We ran r2SCAN meta-GGA on rhombohedral ordered Mg0.5Zn0.5O [R-3m, No. 166] and found that its E − E(Cm) is -4.01 meV per atom.